DFT results

amorphous-phase InGaZnO4, O atom (neighbours In at 2.08 Å (which has 5 O), In at 2.17 Å (5 O), In at 2.19 Å (5 O), Zn at 2.25 Å (5 O); 2.54 Å from the defect) at an O vacancy (charge +1; the missing O was bonded to 3 In and 1 Ga; nearest metals In at 2.1 Å, In at 2.3 Å, Ga at 2.3 Å, In at 2.5 Å and Ga at 3.4 Å) by HSE06 on r²SCAN geometries (remark: not checked against measurements; a learned potential made the glass; it may ionize in a larger cell; this form is never the stable one in HSE06) → A_iso(¹⁷O) -84.8 MHz, ¹⁷O hyperfine coupling Axx (smallest-magnitude principal value) -78.7 MHz, principal ¹⁷O hyperfine coupling constant of intermediate magnitude -80.3 MHz, largest-magnitude principal value of the ¹⁷O hyperfine tensor -95.3 MHz